{"compound": "surface-fluorinated (-111)-oriented monoclinic HfO2 (fluorine areal density 18.3 nm⁻²)", "system": "surface O atom (bonded to 3 Hf; 3.3 Å below the adsorbate-free surface's top heavy atom; one of 2 alike) beside intact adsorbed SiMe3(OMe), adsorbate coverage of 0.76 per nm²", "method": "r2SCAN ΔSCF on r2SCAN+rVV10 geometries", "remark": "its lab check passed, but had no case like this; the surface is metastable, as it has a lower form; a bond of the surface opens", "O 1s binding energy (referenced to the vacuum level of the adsorbate-free surface, calibrated to one measured line) [eV]": 537.41, "binding energy offset of the oxygen 1s photoemission peak from the substrate's own peak [eV]": -0.42, "O 1s core-level shift excluding final-state screening, relative to the same line of the substrate [eV]": -0.46, "final-state (screening) contribution to the O 1s binding energy shift from the substrate line [eV]": 0.04}
{"compound": "ZrO2(-111) (monoclinic, clean surface)", "system": "surface O atom (bonded to 2 Zr, and to C of the adsorbate; 0.1 Å above the adsorbate-free surface's top heavy atom) beside intact adsorbed hexafluorobutadiene, adsorbate coverage of 0.75 per nm²", "method": "PBEsol ΔSCF on r2SCAN+rVV10 geometries", "remark": "its lab check passed, but had no case like this; at best metastable, as a reacted form is lower", "O 1s binding energy (referenced to the vacuum level of the adsorbate-free surface, calibrated to one measured line) [eV]": 537.17, "binding energy offset of the oxygen 1s photoemission peak from the substrate's own peak [eV]": 1.83}
{"compound": "bare α-Al2O3 (0001) substrate", "system": "surface O atom (bonded to 2 Al, and to W of the adsorbate; 0.2 Å above the adsorbate-free surface's top heavy atom) beside reacted WOCl4 (split into Cl2OW (on Al and O) and 2 × Cl (on Al)), adsorbate coverage of 0.73 per nm²", "method": "HSE06 ΔSCF on r2SCAN+rVV10 geometries", "remark": "its lab check passed, but had no case like this; other products may be lower", "O 1s binding energy (referenced to the vacuum level of the adsorbate-free surface, calibrated to one measured line) [eV]": 536.89, "binding energy offset of the oxygen 1s photoemission peak from the substrate's own peak [eV]": 1.66}
{"compound": "adsorbate-free Ir(111)", "system": "O atom (bonded to C; one of 3 alike) of intact adsorbed Co(CO)3(NO), adsorbate coverage of 0.98 per nm²", "method": "r2SCAN ΔSCF on r2SCAN+rVV10 geometries", "remark": "its lab check passed, but had no case like this; at best metastable, as a reacted form is lower", "O 1s BE (vs. EF, one-point calibration to experiment) [eV]": 531.28}
{"compound": "α-cristobalite SiO2(101) with 4.9 single silanols per nm²", "system": "O atom (in C8H23OSb2Si2; bonded to C and Sb; accepting an H bond from O) of the adsorbed product of the step O-Sb(OEt)2* + Sb(SiMe3)3 → O-Sb(OEt)(Sb(SiMe3)2)* + SiMe3(OEt) (earlier: Sb(OEt)3 binds at O-H and loses OEt as EtOH), coverage 0.61 per nm²", "method": "r2SCAN ΔSCF on r2SCAN+rVV10 geometries", "remark": "its lab check passed, but had no case like this; the product may have lower forms; less sure, as electrons probably drifted into a level that the hole pulls down", "O 1s binding energy (referenced to the vacuum level of the adsorbate-free surface, calibrated to one measured line) [eV]": 537.10, "binding energy offset of the oxygen 1s photoemission peak from the substrate's own peak [eV]": -0.87, "final-state (screening) contribution to the O 1s binding energy shift from the substrate line [eV]": -1.02}
{"compound": "bare bixbyite In2O3(111)", "system": "O atom (bonded to H and C, and to In of the surface; donating an H bond to O) of intact adsorbed hexafluoroacetylacetone (enol), coverage 0.56 per nm²", "method": "r2SCAN ΔSCF on r2SCAN+rVV10 geometries", "remark": "its lab check passed, but had no case like this", "O 1s binding energy (referenced to the vacuum level of the adsorbate-free surface, calibrated to one measured line) [eV]": 538.01, "binding energy offset of the oxygen 1s photoemission peak from the substrate's own peak [eV]": 3.08, "O 1s core-level shift excluding final-state screening, relative to the same line of the substrate [eV]": 1.59, "final-state (screening) contribution to the O 1s binding energy shift from the substrate line [eV]": 1.49}